Calculations on the point defect Ge_In in Cu₂InAlTe₄ (No. 82) (substitution level 1/5) with MACE-MPA-0 (machine-learned potential) yield an energy of substitution of 1.0 eV. With DFT (PBEsol), we obtain for the point defect Sb_Bi in A15 Nb₃Bi (substitution level 1/8) an energy of substitution of -1.2 eV. Calculations on the point defect Hg_Na in NaAg₃HfS₄ (No. 215) (substitution level 1/4) with optB88-vdW (remark: doubtful: it includes the strain energy of another functional's geometry) yield an energy of substitution of 3.2 eV. Calculations on the point defect S_As (site 1 of 2) in In₃PAsSb (No. 6) (substitution level 1/4) with DFT (r2SCAN) (remark: doubtful) yield an energy of substitution of 0.0 eV. Calculations on the point defect S_P (7-fold site) in Sc₂Ru₁₂P₇ (No. 174) (substitution level 1/14) with SevenNet-l3i5 (machine-learned potential) yield an energy of substitution of 1.0 eV. Calculations on the point defect B_C (next to 2 Ta and 4 Ti) in Ti₅Ta₃C₄ (No. 8) (substitution level 1/8) with r²SCAN+SOC (remark: doubtful: it includes the strain energy of another functional's geometry) yield an energy of substitution of 1.0 eV. Calculations on the point defect As_Ge (10-fold site) in HfTi₃Ge₂Si₆ (No. 5) (substitution level 1/6) with DFT (PBEsol) yield an energy of substitution of -0.3 eV. With PET-OMat-S (machine-learned potential), we obtain for the point defect Sb_Te (site 4 of 5) in Pt₅S₂Se₃Te₅ (No. 156) (substitution level 1/15) (remark: doubtful: it includes the strain energy of another functional's geometry) an energy of substitution of 0.1 eV.